DFT results

* Ta3Re4Al (I4/mmm): PBEsol net moment 0.00 μB per atom
* (VO)$_2$(SO$_4$)$_2$·H$_2$O (P$\bar{1}$, #2): r2SCAN+U+rVV10 shear modulus 30 GPa, Young's modulus 73 GPa
* Ca$_2$C$_3$ (Pa$\bar{3}$, #205): r2SCAN+rVV10 shear modulus 23 GPa, Young's modulus 61 GPa
* SrErPt$_4$ (F$\bar{4}$3m, #216): r²SCAN (remark: 4f moments left out) net moment 0.00 μB per atom
* Co$_6$AlGe (P4/mmm, #123): r²SCAN largest atomic moment 1.98 μB, magnetisation 1.18 T, size of the spin polarisation at Fermi level 15 %, lead of parallel spins over the best other order 150 meV per magnetic atom
* MgTi2N3 (C2/m): r²SCAN elongation of the equilibrium shape 1.01, mean surface energy of the equilibrium shape 1.30 J/m², formation energy of a 5 nm particle -1.593 eV per atom
* Mg$_4$NiRh$_6$As$_6$ (Im$\bar{3}$m, #229): r²SCAN energy of formation -0.64 eV per atom
* Ba$_2$LaIn$_4$B$_4$N$_4$ (R3m, #160): r²SCAN density 5.03 g/cm³, energy above competing phases 114 meV/atom, cohesive energy 5.07 eV/atom, states at Fermi level 0.37 per eV per atom
* In$_3$Se$_4$ (R$\bar{3}$m, #166): r2SCAN+rVV10 shear modulus 20 GPa, Young's modulus 52 GPa
* FeB-type titanium monosilicide (Pnma, #62), (210) facet: r²SCAN work function 4.43 eV
* YAl$_3$C$_3$ (P6$_3$/mmc, #194): HSE06 calculated band gap 0.60 eV
* HgBe$_4$Te$_5$ (I$\bar{4}$, #82): r2SCAN+rVV10 density 5.93 g/cm³, energy above competing phases 18 meV/atom, cohesive energy 3.25 eV/atom
* Be$_2$Ga$_2$Al$_4$O$_{11}$ (C2/c, #15), (310) facet: r²SCAN (remark: may be polar) surface energy 2.16 J/m²
* MnTiO$_4$ (P2$_1$/c, #14): r2SCAN+U energy of formation -2.55 eV per atom
* PdCu3Sb2 (P4mm): r²SCAN volume 16.6 Å³ per atom
* Ra5N3 (C2/m): r2SCAN+rVV10 net moment 0.00 μB per atom
* NiPt$_2$Sn$_6$ (P$\bar{3}$m1, #164): r²SCAN energy of formation -0.33 eV per atom
* Ge$_2$SiN$_4$ (R$\bar{3}$, #148): HSE06 calculated least direct gap 4.58 eV
* Ba4Ga2O7 (P21/c), interstitial Cu: r2SCAN, against HSE06's band edges defect's donor level, below the conduction-band bottom 1.13 eV, defect's deepest level, from the nearer band edge 1.22 eV, defect's acceptor level, above the valence-band top 3.91 eV
* Ti$_7$SnO$_{16}$ (P2$_1$/m, #11), (021) facet, on: cation: r²SCAN adsorption energy of H2O on a metal or metalloid ion -1.06 eV, adsorption energy of NH3 on a metal or metalloid ion -1.48 eV, adsorption energy of H2O on a metal or metalloid ion less that of NH3 0.42 eV
* La$_2$C$_2$N (C2/m, #12): r²SCAN density 5.90 g/cm³, energy above competing phases 43 meV/atom, cohesive energy 6.33 eV/atom, states at Fermi level 0.32 per eV per atom
* Ba$_2$PdC$_4$ (I4/mmm, #139), (110) facet: r²SCAN ionization potential 3.62 eV
* MnP-type palladium monosilicide, (012) facet: r²SCAN surface energy 1.25 J/m²
* TiNi$_2$Cu (I4/mmm, #139), (001) facet, spin-restricted: r²SCAN surface energy 2.54 J/m²